Simulation summary

Task: estimate the ωB97X-D3(BJ) result for the gas-phase ligand exchange SiHI2CH2CH3 + Zn(C2H5)2 → SiI2(CH2CH3)2 + ZnH(C2H5).
Answer: length of the newly formed Si–C bond in the first product 1.86 angstrom, Mayer bond order between the newly bonded Si and C atoms in the first product 1.13, q_Hirshfeld(Si) in product 1 0.29 e, distance between the newly bonded Zn and H atoms in the second product 1.54 angstrom, Mayer bond order (MBO) of the newly formed Zn–H bond in the second product 0.94 and charge on the zinc centre in the second product by Hirshfeld partitioning 0.41 e